r²SCAN run on Ag segregated to the coincidence interface between Mo(110) and TiN(001), ground-state solute site, one solute per 0.84 nm² of interface, lattice-matched at 12:10 surface cells with a 26.2° twist, TiN strained by -1.9% and -4.1% (remark: an idealized interface, with no sites tried inside the TiN) finished: shortest Ag-N distance from the solute = 2.27 Å, shortest Ag-Mo distance from the solute = 2.68 Å, shortest Ag-Ti distance from the solute = 2.83 Å, Bader charge of the Ag solute = -0.49 e, Voronoi volume of the Ag solute = 18.0 Å³